Calculated properties

| Compound | System | Theory | Remark | log10 of the stability constant at 25 °C |
|---|---|---|---|---|
| the aqueous equilibrium [RuF5(H2O)]²⁻ + F⁻ ⇌ [RuF6]³⁻ + H2O | - | r2SCAN-D4/SMD//B3LYP-D4 with 12 explicit outer waters | the same calculation in ωB97M-V/SMD missed its lab check; the method's mean absolute error on like measurements is 1.9 log units | -6.2 |
| reaction [Pd(H₂O)₄]²⁺ + C₂H₃N₃ ⇌ [Pd(C₂H₃N₃)(H₂O)₃]²⁺ + H₂O in aqueous solution | ligand, in any protonation state: 1,2,4-triazole | ωB97M-V/SMD//B3LYP-D4 with 12 explicit outer waters plus a DLPNO-CCSD(T) correction found without them | the same calculation in ωB97M-V/SMD missed its lab check; the method's mean absolute error on like measurements is 2.3 log units; a structure keeps a stray imaginary mode | 10.2 |